Calculated properties

Formula & Symmetry & lab value & Theory & Remark & Formation energy from the elements [eV/atom] \\
\hline
In2GaN3 & Imm2, No. 44 & - & DFT (PBE) & doubtful: it includes the strain energy of another functional's geometry & -0.05 \\
CdAlInTe4 & I-4 & - & SevenNet-l3i5 (machine-learned potential) & - & -0.44 \\
TiBi2S6 & Fdd2, No. 43 & - & DFT (PBE) & - & -0.41 \\
alpha-tungstia & P4/nmm, No. 129 & WO3 (P21/c): formation enthalpy = -195.7 kcal/mol (298 K) & AM05 & - & -2.22 \\
W2HfS6 & P3m1, No. 156 & - & PBE+D3(BJ) & - & -1.06 \\
Sn2ZrTiO6 & Fm-3m & - & MACE-MPA-0 (machine-learned potential) & - & -2.38 \\
CoV2 & Fm-3m, No. 225 & - & PET-OMat-S (machine-learned potential) & - & 0.35 \\
Cu2MnSnTe4 & I-42m, No. 121 & - & DFT (PBE) & - & -0.03 \\